We ran r2SCAN+D3(BJ) on the point defect P_{N} (site 3 of 5) in ordered YSc₁.₅In₁.₅N₄ (C2/m) (1 in 16) and found that its substitution energy E_sub is 2.69 eV.
When the point defect Lu_{Y} in YTaN₂ (P6₃/mmc) (1 in 8) is calculated with HSE06 (remark: doubtful: it includes the strain energy of another functional's geometry), the substitution energy E_sub is -0.17 eV.
We ran r2SCAN on the point defect Rh_{Co} (next to 8 Al) in Co₄Al₃Ge (Pmmm) (1 in 16) and found that its substitution energy E_sub is -1.07 eV.
When the point defect Ni_{V} in scheelite-type ScVO₄ (I4₁/a) (1 in 4) is calculated with r2SCAN, the substitution energy E_sub is 9.10 eV.
When Bi substituting for Pb in Sr2PbSnO6 (P21/c) (1 in 4) is calculated with PET-OMAD-S (machine-learned potential), the substitution energy E_sub is -0.34 eV.
We ran HSE06 on Lu substituting for Y in YFe2Ga2C (P4/mmm) (1 in 4) (remark: doubtful: it includes the strain energy of another functional's geometry) and found that its substitution energy E_sub is 0.23 eV.
When Cr substituting for Ti in NiAs-type TiSe (P63/mmc) (1 in 18) is calculated with PBEsol, the substitution energy E_sub is 2.27 eV.
We ran r2SCAN on the point defect Zn_{Ga} (next to 3 P and 1 Sb) in ordered Ga₀.₅Al₀.₅P₀.₇₅Sb₀.₂₅ (Pm) (1 in 8) and found that its substitution energy E_sub is 0.57 eV.